Computed values

Calculations on CaRhSb2 (R3m) with HSE06 hybrid DFT (remark: doubtful: it includes the strain energy of another functional's geometry) yield a ΔEf of -0.78 eV atom⁻¹. Calculations on a sheet of PtInF6 (C2/m) (1 layer) with r2SCAN+D3(BJ) yield a ΔEf of -1.86 eV atom⁻¹. With HSE06 hybrid DFT, we obtain for Rh3Co7 (P-6m2) (remark: doubtful: it includes the strain energy of another functional's geometry) a ΔEf of -0.08 eV atom⁻¹. Calculations on BaMgAg2V2O8 (P-3) with WC (remark: doubtful: it includes the strain energy of another functional's geometry) yield a ΔEf of -2.27 eV atom⁻¹. Calculations on InAl2P3 (Cc) with PET-OMAD-S (machine-learned potential) yield a ΔEf of -0.44 eV atom⁻¹. Calculations on Y2Ge2O7 (yttrium digermanate) (C2/m) with r2SCAN meta-GGA yield a ΔEf of -2.88 eV atom⁻¹. With MACE-MPA-0 (machine-learned potential), we obtain for Y4N3 (R-3m) a ΔEf of -1.49 eV atom⁻¹. With r2SCAN+SOC, we obtain for Mg3Y3Pd2Au (P-62m) a ΔEf of -0.72 eV atom⁻¹. With PET-OMat-S (machine-learned potential), we obtain for ordered Hf2In0.25Ga0.75C (Imm2) a ΔEf of -0.77 eV atom⁻¹. Calculations on ordered Pb4MgTe0.5S2.5Se2 (Amm2) with DFT (PBEsol) yield a ΔEf of -0.61 eV atom⁻¹. With r2SCAN meta-GGA, we obtain for Sc6BiSb2Se3 (C2/m) a ΔEf of -1.42 eV atom⁻¹. With TPSS, we obtain for CdAlInO4 (Imma) (remark: doubtful: it includes the strain energy of another functional's geometry) a ΔEf of -1.97 eV atom⁻¹. Calculations on Sr2LaMg3Pd6Hg3 (F222) with DFT (PBEsol) yield a ΔEf of -0.56 eV atom⁻¹. Calculations on AgAu3Hg4S4 (P-1) with DFT (PBEsol) yield a ΔEf of -0.09 eV atom⁻¹. Calculations on Ge4Sn4Se3STe4 (Pm) with PET-OMAD-S (machine-learned potential) yield a ΔEf of -0.26 eV atom⁻¹. Calculations on Ag3In (Pmmn) with r2SCAN+rVV10 (remark: doubtful: it includes the strain energy of another functional's geometry) yield a ΔEf of -0.06 eV atom⁻¹.